Simulation summary

rhombohedral CuPt3B (R-3c, No. 167) by DFT (r2SCAN) => density 16.17 g/cm³, cohesive energy 5.56 eV/atom, states at Fermi level 0.439 per eV per atom
tetragonal GaLaLi2S4 (I-42m, No. 121) by DFT (r2SCAN) => density 3.63 g/cm³, cohesive energy 4.36 eV/atom
cubic PbAgTe2 (Fd-3m, No. 227) by r²SCAN+rVV10 => density 8.30 g/cm³, energy above competing phases 60 meV/atom, cohesive energy 3.03 eV/atom, states at Fermi level 0.56 per eV per atom
cubic BaGe2S5 (Fd-3m, No. 227) by DFT (r2SCAN) => density 3.44 g/cm³, cohesive energy 4.07 eV/atom; vs lab value: density 3.48 g/cm³ (cubic)
Li2Ba3C6S4 (R-3m) by r²SCAN+rVV10 => density 3.48 g/cm³, energy above competing phases 89 meV/atom, cohesive energy 5.76 eV/atom
TiPO3F3 (P21/c) by r²SCAN+rVV10 => density 2.88 g/cm³, energy above competing phases 17 meV/atom, cohesive energy 5.53 eV/atom
orthorhombic HgAg2SI2 (Cmc21, No. 36) by r²SCAN+rVV10 => density 6.34 g/cm³, energy above competing phases 6 meV/atom, cohesive energy 2.44 eV/atom; vs lab value: HgAg2SI2 (orthorhombic): density 6.35 g/cm³ (X-ray density)
tetragonal cesium tetraiodoaluminate (CsAlI4) (I-42m, No. 121) by r²SCAN+rVV10 => density 3.70 g/cm³, cohesive energy 2.87 eV/atom
orthorhombic Th2K5F13 (Cmc21, No. 36) by DFT (r2SCAN) => density 4.57 g/cm³, energy above competing phases 13 meV/atom, cohesive energy 5.16 eV/atom
K2ReMnH6 (Fm-3m) by DFT (r2SCAN) => density 4.64 g/cm³, cohesive energy 2.60 eV/atom
orthorhombic ScLu2O4Br (Cmcm, No. 63) by DFT (PBE) => density 7.11 g/cm³, energy above competing phases 17 meV/atom, cohesive energy 6.55 eV/atom
K2NiF4-type Ca2GeO4 (I4/mmm) by r²SCAN+rVV10 => density 4.46 g/cm³, energy above competing phases 72 meV/atom, cohesive energy 5.62 eV/atom; vs lab value: density 4.42 g/cm³ (K2NiF4 type, 298 K, X-ray density, X-ray powder diffraction)
tetragonal InKTe2 (I-42d, No. 122) by r²SCAN+rVV10 => density 4.36 g/cm³, cohesive energy 2.95 eV/atom
hexagonal WFe2Mn3O9 (P63cm, No. 185) by DFT (r2SCAN) => density 6.21 g/cm³, cohesive energy 5.45 eV/atom
tetragonal AlCeSi (I41md, No. 109) by DFT (PBE) => density 5.02 g/cm³, energy above competing phases -28 meV/atom, cohesive energy 4.71 eV/atom, states at Fermi level 2.13 per eV per atom
tetragonal Ru3YLaSi3 (P4/nmm, No. 129) by DFT (r2SCAN) => density 6.97 g/cm³, energy above competing phases 6 meV/atom, cohesive energy 6.04 eV/atom, states at Fermi level 0.48 per eV per atom
Ba2LuWO6 (R-3m) by r²SCAN+U => density 8.33 g/cm³
tetragonal Zn2Ir4CaAs2 (I4/mmm, No. 139) by DFT (r2SCAN) => density 12.50 g/cm³, cohesive energy 4.84 eV/atom, states at Fermi level 0.255 per eV per atom
CsAgCuF5 (C2/c) by DFT (r2SCAN) => density 5.04 g/cm³, energy above competing phases 22 meV/atom, cohesive energy 3.46 eV/atom, states at Fermi level 0.13 per eV per atom
hexagonal Be2MoC2 (P63/mmc, No. 194) by DFT (PBE) => density 5.63 g/cm³, energy above competing phases -4 meV/atom, cohesive energy 6.09 eV/atom, states at Fermi level 0.11 per eV per atom
trigonal Ge2As4Te3 (P-3m1, No. 164) by r²SCAN+D4 => density 5.80 g/cm³, energy above competing phases 59 meV/atom
triclinic (C4H7N)2(Br2) (P-1, No. 2) by r²SCAN+D4 => density 1.71 g/cm³
monoclinic TcTiO4 (P21/c, No. 14) by r²SCAN+U => density 5.43 g/cm³, energy above competing phases 11 meV/atom
monoclinic MoTl3Cl5 (P21/m, No. 11) by r²SCAN+U+rVV10 => density 5.59 g/cm³, energy above competing phases 68 meV/atom